DFT results

1. Zr2CN in R-3m, (11-20) surface, 6.5 Å film: r²SCAN vacuum work function 3.14 eV
2. ferroselite (FeSe2), (1 0 0) facet, 11.7 Å thick film: DFT-LDA (remark: doubtful) vacuum work function 5.15 eV
3. (1 1 0) tetragonal V2CN surface in P4/mmm, tetragonal, 10.3 Å thick film: DFT-LDA vacuum work function 4.58 eV
4. HfZrN2 in I41/amd, (001) surface, 4.5 Å film: GGA-PBEsol vacuum work function 2.88 eV
5. (0 1 0) orthorhombic IrTiSi2 surface in Pmc21, orthorhombic, 4.7 Å thick film: GGA-PBE vacuum work function 4.78 eV
6. rhombohedral GaTlSeTe in R3m, rhombohedral, 2D slab, 2-layer slab: DFT-LDA vacuum work function 4.86 eV
7. (1 0 0) monoclinic Mo3Nb2 surface in C2/m, monoclinic, 13.0 Å thick film: GGA-PBEsol vacuum work function 4.11 eV
8. NiAs-type CrSb in P63/mmc, (10-10) surface, 3.4 Å film: GGA-PBE vacuum work function 4.68 eV